According to SevenNet-l3i5 (machine-learned potential), Cl substituting for O (site 3 of 4) in monoclinic GaIn₃Cu₄O₈ in P2/m (1 out of 16) has a substitution energy of 2.38 eV.
At the DFT-r2SCAN level, a neutral vacant Sc site in rhombohedral BiZn₂ScO₆ in R3 (supercell size: 40 atoms) shows a net spin moment of the cell of 3 μB and a largest spin moment on one atom of 0.260 μB.